First-principles data

Calculations on the gas-phase abstraction Co(tmeda)Cl2 + Cl → Co(CH3N(CH2)CH2CH2N(CH3)CH3)Cl2 + HCl (tmeda: tetramethylethylenediamine) with ωB97M-V//ωB97X-D3(BJ) (remark: this method missed its lab check on transition metals' reaction enthalpies; spin-contaminated) yield an enthalpy change of the reaction at 298 K of -66.4 kJ/mol, a molar Gibbs energy change on reaction at 100 °C and a pressure of 1 bar of -72.2 kJ/mol, a molar Gibbs energy change on reaction at 200 °C and a pressure of 1 bar of -74.0 kJ/mol, a molar Gibbs energy change on reaction at 300 °C and a pressure of 1 bar of -75.9 kJ/mol and a molar Gibbs energy change on reaction at 400 °C and a pressure of 1 bar of -77.7 kJ/mol.

Calculations on N2O* → NO* + N* on Ru(0001) precovered with 1.3 dmpd nm⁻² (1.59 nm² cell, dmpd: 2,4-dimethylpentadienyl) with r²SCAN+rVV10//rev-vdW-DF2 (remark: the same calculation in rev-vdW-DF2 missed its lab check on clean surfaces' barriers) yield a barrier height from the adsorbed reactant to the transition state of 0.20 eV, an Ea,rev (from separately adsorbed products) of 2.41 eV and an apparent activation energy relative to the gas-phase reactant of -1.46 eV.

Calculations on the surface reaction AlH2F_ads → AlH2_ads + F_ads on RuAl(110), Al/Ru termination with r²SCAN+rVV10//rev-vdW-DF2 (remark: the same calculation in rev-vdW-DF2 missed its lab check; the slab's lower magnetic state isn't used; the top lies below the separated reactants or products) yield a barrier height from the adsorbed reactant to the transition state of 1.59 eV and an apparent activation energy relative to the gas-phase reactant of -2.71 eV.

Calculations on the recoil ejection of HfF2 from the surface of hydroxylated monoclinic HfO2(-111) (2.3 terminal and 2.3 bridging OH per nm²) with OH replaced by F at 3.1 per nm² (kick along the outward normal to the group HfF2 as a whole with ligands that it shared with its neighbours, which has 5 Hf-O and 1 F-Hf bonds to the surface and whose Hf lies 1.85 Å below the highest atom, 1.31 nm² cell at 0 K) with RPBE on r²SCAN geometries (remark: not checked against measurements) yield a frozen-geometry removal energy E_rem of neutral HfF2 of 15.06 eV.

With r²SCAN, we obtain for the hafnium-fluorine pair (Hf_Y–F_O) in cubic Y2O3 (in its lowest form at each charge) (remark: not checked against measurements) a charge-state -1 relaxation volume, Fermi level pinned to the valence band edge of 2.8 Å3 and a V_rel (q = -1, EF = CBM) of -1.6 Å3.

With r²SCAN, we obtain for the vacancy-vacancy pair (V_Zn–V_Se) in ZnSe (in its lowest form at each charge) (remark: not checked against measurements) a minimum eigenvalue of the elastic dipole tensor P(q = +1), electron chemical potential at the VBM (positive for a defect that expands the host) of -0.6 eV, a median eigenvalue of Pij for q = +1 and EF = Ev (positive = lattice expansion) of 2.2 eV and a largest principal elastic dipole component, q = +1, Fermi level referenced to and set at the VBM (positive sign for lattice dilation) of 3.4 eV.

With r²SCAN on HSE06 geometries, we obtain for the calcium-carbon pair (Ca_Al–C_O) in alpha-Al2O3 (charge 0, spin 1/2, about C1 symmetry, nucleus: O with 3 Al at 1.82 to 2.07 Å, 2.38 Å from the atom with the most spin) (remark: this charge is never the stable one) an electric quadrupole interaction constant eQV_zz/h of O-17 of 2.33 MHz and a net spin within the atom's Voronoi cell of 0.119 electrons.

Calculations on SiH2Br2(ads) → SiH2Br(ads) + Br(ads) on clean Si-terminated ZrSi2(021), axes c < a < b with harmonic transition-state theory on optB88-vdW//rev-vdW-DF2 (remark: the same calculation in rev-vdW-DF2 missed its lab check on barriers; the saddle is mainly another motion than the bond's breaking) yield a base-10 logarithm of the forward reaction rate constant in s⁻¹ at 200 °C of 10.1, a base-10 logarithm of the forward reaction rate constant in s⁻¹ at 300 °C of 10.5, a base-10 logarithm of the forward reaction rate constant in s⁻¹ at 400 °C of 10.8, a log10 of the reverse rate constant in s⁻¹ at 300 °C, per site at unit coverages of -3.4 and a log10 of the reaction probability per incident gas molecule at 300 °C of -1.5.